First-principles data

1. an interstitial N2 molecule in amorphous InGaZnO4 (cooled at 270 K/ps), at a site beside a void where it rests at charge 0 as an N2 molecule, with N bonded to no metal, and N bonded to no metal, Fermi level at the conduction band minimum, against N2 gas: HSE06 (relaxed in HSE06) (remark: a learned potential made the glass; not checked against measurements; without dispersion; one site in one model) formation energy of the defect in the 0 charge state 1.11 eV